Calculated properties

* Li2KAsBr6 (R-3, no. 148): r2SCAN+rVV10 average Bader volume per K atom 22.4 Å³, average Bader volume per Li atom 3.8 Å³, average Bader volume per As atom 15.6 Å³, average Bader volume per Br atom 37.8 Å³
* C4H7N3O4S (P21/c, no. 14): r2SCAN+rVV10 average Bader volume per C atom 8.6 Å³, average Bader volume per H atom 3.6 Å³, average Bader volume per O atom 16.6 Å³, average Bader volume per N atom 14.4 Å³, average Bader volume per S atom 3.6 Å³